Al₂Ge₄Sr₃ in #12
functional: r²SCAN
reflectance (450 nm): 42 %
reflectance (550 nm): 39 %
reflectance (633 nm): 38 %
reflectance (650 nm): 38 %

PPd₃Sr in #129
functional: r²SCAN
reflectance (450 nm): 45 %
reflectance (550 nm): 50 %
reflectance (633 nm): 49 %
reflectance (650 nm): 49 %

Al₅LaZn₂ in #71
functional: r²SCAN
reflectance (450 nm): 69 %
reflectance (550 nm): 66 %
reflectance (633 nm): 65 %
reflectance (650 nm): 65 %

Au₄Ga₂Sc₃ in #12
functional: r²SCAN
reflectance (450 nm): 45 %
reflectance (550 nm): 48 %
reflectance (633 nm): 49 %
reflectance (650 nm): 50 %

BaCuMgSn₂ in #119
functional: r²SCAN
reflectance (450 nm): 45 %
reflectance (550 nm): 50 %
reflectance (633 nm): 45 %
reflectance (650 nm): 44 %

HfZr3 in Pmmn
functional: r²SCAN
reflectance (450 nm): 60 %
reflectance (550 nm): 63 %
reflectance (633 nm): 61 %
reflectance (650 nm): 61 %

In₂PtY₅ in #55
functional: r²SCAN
reflectance (450 nm): 41 %
reflectance (550 nm): 52 %
reflectance (633 nm): 57 %
reflectance (650 nm): 57 %

HfIrNi in #194
functional: r²SCAN
reflectance (450 nm): 45 %
reflectance (550 nm): 52 %
reflectance (633 nm): 51 %
reflectance (650 nm): 53 %

TiFeRhPt in I-4m2
functional: r²SCAN
reflectance (450 nm): 56 %
reflectance (550 nm): 62 %
reflectance (633 nm): 60 %
reflectance (650 nm): 60 %

Co₃FeZr₄ in #139
functional: r²SCAN
reflectance (450 nm): 50 %
reflectance (550 nm): 49 %
reflectance (633 nm): 50 %
reflectance (650 nm): 49 %

B₂DyIr₃ in #191
functional: r²SCAN
reflectance (450 nm): 46 %
reflectance (550 nm): 58 %
reflectance (633 nm): 54 %
reflectance (650 nm): 53 %

MgCu4Al in F-43m
functional: r²SCAN
reflectance (450 nm): 59 %
reflectance (550 nm): 68 %
reflectance (633 nm): 68 %
reflectance (650 nm): 66 %

AlNb₂Ti₆ in #12
functional: r²SCAN
reflectance (450 nm): 54 %
reflectance (550 nm): 55 %
reflectance (633 nm): 60 %
reflectance (650 nm): 61 %

Sc3AgAl3Sn2 in P-62m
functional: r²SCAN
reflectance (450 nm): 50 %
reflectance (550 nm): 51 %
reflectance (633 nm): 56 %
reflectance (650 nm): 55 %

CCoSi₂WY₂ in #8
functional: r²SCAN
reflectance (450 nm): 47 %
reflectance (550 nm): 46 %
reflectance (633 nm): 48 %
reflectance (650 nm): 48 %

AuLa₂Rh in #166
functional: r²SCAN
reflectance (450 nm): 45 %
reflectance (550 nm): 52 %
reflectance (633 nm): 64 %
reflectance (650 nm): 64 %

Ca₂Ge₃PPt₄ in #115
functional: r²SCAN
reflectance (450 nm): 44 %
reflectance (550 nm): 55 %
reflectance (633 nm): 62 %
reflectance (650 nm): 63 %

MoPdZr₂ in #123
functional: r²SCAN
reflectance (450 nm): 55 %
reflectance (550 nm): 55 %
reflectance (633 nm): 56 %
reflectance (650 nm): 57 %

Ag₂Pd₃Y₂ in #12
functional: r²SCAN
reflectance (450 nm): 43 %
reflectance (550 nm): 51 %
reflectance (633 nm): 55 %
reflectance (650 nm): 55 %

FeIr₂Ni in #119
functional: r²SCAN
reflectance (450 nm): 69 %
reflectance (550 nm): 69 %
reflectance (633 nm): 67 %
reflectance (650 nm): 67 %

Fe₂TaTi in #123
functional: r²SCAN
reflectance (450 nm): 52 %
reflectance (550 nm): 52 %
reflectance (633 nm): 56 %
reflectance (650 nm): 56 %

B₂CoNi in #38
functional: r²SCAN
reflectance (450 nm): 48 %
reflectance (550 nm): 55 %
reflectance (633 nm): 54 %
reflectance (650 nm): 54 %

Pd₃Se₄V in #215
functional: r2SCAN+rVV10
reflectance (450 nm): 35 %
reflectance (550 nm): 25 %
reflectance (633 nm): 38 %
reflectance (650 nm): 38 %

BaPdZn₁₁ in #12
functional: r²SCAN
reflectance (450 nm): 69 %
reflectance (550 nm): 71 %
reflectance (633 nm): 70 %
reflectance (650 nm): 70 %